Compound & Symmetry & Case & Method & Remark & Result \\
\hline
β-Ga$_{2}$O$_{3}$ & C2/m, monoclinic & Ni$_{\mathrm{i}}$ center, defect charge +2, spin moment 2 μ$_{B}$, concentration 1·10²⁰ cm⁻³, neglecting scattering by free electrons and holes & HSE06 (partly with r2SCAN force constants) + T-matrix and Boltzmann transport & the same calculation in r2SCAN missed its lab check on dopants that give free carriers; the defect's scattering is probably a little low; leaves out scattering by the defect's spin or reorientation; the longest shear waves are probably too slow & mean phonon-defect scattering rate at 1 THz (force-constant perturbation only) 1.1 ns⁻¹ \\
3C-SiC & F$\bar{4}$3m, cubic & Pb$_{\mathrm{C}}$ center, defect charge +3, spin moment 3 μ$_{B}$, concentration 1·10²⁰ cm⁻³, neglecting scattering by free electrons and holes & PBEsol (partly with r2SCAN force constants) + T-matrix and Boltzmann transport & the same calculation in r2SCAN missed its lab check on dopants that give free carriers; the defect's scattering is probably a little low; leaves out scattering by the defect's spin or reorientation; from a small supercell, whose images affect the defect strongly & mean phonon-defect scattering rate at 2 THz (force-constant perturbation only) 0.34 ns⁻¹; mean phonon-defect scattering rate at 3 THz (force-constant perturbation only) 1.9 ns⁻¹; mean phonon-defect scattering rate at 4 THz (force-constant perturbation only) 7.7 ns⁻¹; mean phonon-defect scattering rate at 6 THz (force-constant perturbation only) 230 ns⁻¹; mean phonon-defect scattering rate at 8 THz (force-constant perturbation only) 170 ns⁻¹; mean phonon-defect scattering rate at 12 THz (force-constant perturbation only) 150 ns⁻¹ \\